Calculated properties

hexagonal GaN, S atom occupying a N lattice site paired with a missing Ga atom (S_N–v_Ga), charge -1, spin 1/2, about C1 symmetry, nucleus: Ga with 4 N at 1.93 to 1.95 Å, 1.93 Å from the atom with the most spin by HSE06 hybrid DFT (remark: the isotropic part lacks core polarization) -> A_iso(⁶⁹Ga) -104 MHz, ⁶⁹Ga anisotropic hyperfine parameter b (A∥ = a + 2b) 1.15 MHz
beta-Ga2O3, Be atom occupying a Ga lattice site paired with a Sn atom occupying a Ga lattice site (Be_Ga–Sn_Ga), charge +1, spin 1/2, on the Ga site with 4 O at a mean 1.84 Å and the Ga site with 6 O at a mean 2.00 Å, about Cs symmetry, nucleus: Ga with 4 O at 1.83 to 1.88 Å, 4.39 Å from the atom with the most spin by PBEsol on HSE06 geometries (remark: the isotropic part lacks core polarization) -> A_iso(⁶⁹Ga) -3.71 MHz, ⁶⁹Ga anisotropic hyperfine parameter b (A∥ = a + 2b) 0.18 MHz